CrMoP2 [P-3m1], 3 + 3 superlattice by HSEsol => volume 12.7 Å³ per atom
Au3CuIn [P3m1] by DFT (r2SCAN) => lattice constant a 4.503 Å, lattice constant c 5.509 Å, density 13.20 g/cm³, mean distance to the nearest neighbour 2.679 Å, mean distance from Cu to its 11 nearest neighbours 2.943 Å
trigonal CdZn2BiSb [P3m1], 1 + 1 superlattice by SevenNet-0 (machine-learned potential) => highest zone-centre vibration of the computed cell 144.9 cm⁻¹
tetragonal TiRh4Zn2Al [P4/mmm] by DFT (r2SCAN) => lattice constant a 4.236 Å, lattice constant c 6.038 Å, density 9.459 g/cm³, mean distance to the nearest neighbour 2.593 Å, mean distance from Zn to its 8 nearest neighbours 2.601 Å
CsCl-type ruthenium monosilicide by EV93 => density of states within about 0.4 eV of the Fermi level 0.148 states/eV per atom
monoclinic Zr2TiSnS2Se6 [Cm], 1 + 1 superlattice by BEEF-vdW => density of states within about 0.4 eV of the Fermi level 0.176 states/eV per atom
tetragonal Mg2RuAg [P4/mmm] by DFT-PBEsol => energy of formation -0.02 eV per atom
monoclinic ThSnS3 [P2_1/m] by DFT-PBEsol => theoretical band gap 0.86 eV